Calculated properties

When a neutral oxygen vacancy in triclinic silver dimolybdate (site 2i at 0.37 0.99 0.22, O-rich) is calculated with DFT (r2SCAN), the formation energy is 3.51 eV.

When substitutional sulfur on the oxygen site in MgP2O6 (magnesium metaphosphate) (space group C2/c) (site 8f at 0.08 0.11 0.15, in the growth that favours it most) is calculated with r2SCAN with HSE06 band edges (remark: further charges may be stable), the formation energy with Fermi level at valence band top (charge +1) is -0.18 eV and the formation energy with Fermi level at valence band top (charge 0) is 0.75 eV.

When substitutional nickel on the indium site in SrIn2S4 (strontium indium sulfide) (space group Fddd) (site 32h at 0.09 0 0.95, in the growth that favours it most) is calculated with r2SCAN+rVV10 with HSE06 band edges (remark: further charges may be stable), the formation energy with Fermi level at valence band top (charge +3) is 1.89 eV, the formation energy with Fermi level at valence band top (charge +2) is 0.99 eV, the formation energy with Fermi level at valence band top (charge +1) is 0.94 eV, the formation energy with Fermi level at valence band top (charge 0) is 1.33 eV, the formation energy with Fermi level at valence band top (charge -1) is 2.71 eV and the formation energy with Fermi level at valence band top (charge -2) is 6.02 eV.

We ran PBE0 on La on Hf's site next to a vacancy of O in HfSiO4 (space group I41/amd) and found that its binding energy (positive if they attract) (La_Hf(0) + v_O(+2) → La_Hf–v_O(+2)) is 0.98 eV, its binding energy (positive if they attract) (La_Hf(-1) + v_O(+2) → La_Hf–v_O(+1)) is 1.36 eV, its binding energy (positive if they attract) (La_Hf(-1) + v_O(0) → La_Hf–v_O(-1)) is 0.65 eV, its binding energy (positive if they attract) (La_Hf(-1) + v_O(-1) → La_Hf–v_O(-2)) is 0.44 eV and its binding energy (positive if they attract) (La_Hf(-1) + v_O(-2) → La_Hf–v_O(-3)) is -0.50 eV.

When a (110) slab of ErZn12 (space group I4/mmm) (outermost layer a half-occupied layer of Zn, subsurface ErZn2) is calculated with DFT (r2SCAN), the work function is 4.16 eV.

We ran r2SCAN on a learned potential's paths on O migration by the vacancy mechanism in monoclinic HfO2 (space group P21/c) (charge: -2, path: the easiest that leads in all three directions) and found that its migration barrier in all three directions is 1.15 eV.

We ran DFT (r2SCAN) on a (10-11) slab of δ2-molybdenum mononitride (outermost layer a half-occupied layer of Mo, subsurface N) and found that its outer atoms move out from slab middle (Mo) is -0.17 Å.

We ran DFT (r2SCAN) on a (10-14) slab of NaNbS2 (space group P6_3/mmc) (outermost layer S, subsurface S) and found that its surface energy is 1.24 J/m².

When a magnesium vacancy in Mg2SiO4 (magnesium orthosilicate) (space group Cmc2_1) (site 4a at 0 0.36 0.17) is calculated with hybrid DFT (HSE06) (remark: further charges may be stable), the transition level above valence band (+2/-1) is 0.98 eV, the transition level below conduction band (+2/-1) is 5.76 eV, the transition level above valence band (-1/-2) is 1.13 eV and the transition level below conduction band (-1/-2) is 5.62 eV.

We ran DFT (r2SCAN) on a (110) slab of ZrGe2O6 (space group C2/c) (outermost layer O, subsurface O and Zr) and found that its calculated gap at face is 4.60 eV.

When substitutional carbon on the oxygen site in BaNb2O6 (barium metaniobate) (space group Pbam) (site 4h at 0.2 0.54 0.5) is calculated with hybrid DFT (HSE06) (remark: further charges may be stable), the transition level above valence band (+4/+2) is 2.62 eV, the transition level below conduction band (+4/+2) is 1.46 eV, the transition level above valence band (+2/-2) is 2.98 eV and the transition level below conduction band (+2/-2) is 1.10 eV.

We ran DFT (r2SCAN) on the (010) surface of YRuO3 (space group Pnma) (ending in O over Ru, from the bulk band edges) and found that its electron affinity is 4.89 eV.

We ran DFT (r2SCAN) on a dilute P solute in LaFe9Si4 (space group I4/mcm) (remark: it replaces Si; with a chemical potential of -0.76 eV for the replaced atom) and found that its heat of solution from its element is -1.02 eV.

When a (001) slab of MnFeSi2O6 (space group C2/c) (outermost layer O, subsurface O and O, from the bulk band edges) is calculated with hybrid DFT (HSE06), the electron affinity is 2.20 eV.

We ran hybrid DFT (HSE06) on a (001) slab of Pb9O4Br10 (space group P4/n) (outermost layer a half-occupied layer of Br, subsurface 5 Br, from the bulk band edges) and found that its ionization energy is 7.15 eV.

When a (001) slab of As2TeSe2 (space group C2/m) (outermost layer As, subsurface Se and Te, from the bulk band edges) is calculated with r2SCAN+rVV10, the electron affinity is 4.22 eV.